Simulation summary

CoSn(SO4)2 (space group No. 2) / r2SCAN+U and HSE06 / strongest infrared line: 1006 cm-1 / strongest infrared line's intensity: 2865 km/mol / total infrared intensity: 9517 km/mol / highest polar longitudinal frequency: 1255 cm-1
dolomite-type SrMg(CO3)2 / DFT (r2SCAN) / strongest infrared line: 1437 cm-1 / strongest infrared line's intensity: 5198 km/mol / total infrared intensity: 7007 km/mol / highest polar longitudinal frequency: 1579 cm-1
trilithium hexafluorovanadate (space group No. 33) / r2SCAN+U and HSE06 / strongest infrared line: 489 cm-1 / strongest infrared line's intensity: 336 km/mol / total infrared intensity: 3331 km/mol / highest polar longitudinal frequency: 674 cm-1
Ca(AsF6)F (space group No. 2) / DFT (r2SCAN) / strongest infrared line: 655 cm-1 / strongest infrared line's intensity: 370 km/mol / total infrared intensity: 2162 km/mol / highest polar longitudinal frequency: 784 cm-1
Na2CuV2O4F6·2H2O (space group No. 14) / r2SCAN and HSE06 / strongest infrared line: 3581 cm-1 / strongest infrared line's intensity: 855 km/mol / total infrared intensity: 10500 km/mol / highest polar longitudinal frequency: 3603 cm-1
CuGeF6 (space group No. 2) / r2SCAN and HSE06 / strongest infrared line: 565 cm-1 / strongest infrared line's intensity: 495 km/mol / total infrared intensity: 2085 km/mol / highest polar longitudinal frequency: 725 cm-1
CaMgNiH4 (space group No. 198) / DFT (r2SCAN) / strongest infrared line: 1558 cm-1 / strongest infrared line's intensity: 1827 km/mol / total infrared intensity: 5305 km/mol / highest polar longitudinal frequency: 1653 cm-1
magnesium orthogermanate (space group No. 74) / DFT (r2SCAN) / strongest infrared line: 368 cm-1 / strongest infrared line's intensity: 1132 km/mol / total infrared intensity: 4284 km/mol / highest polar longitudinal frequency: 797 cm-1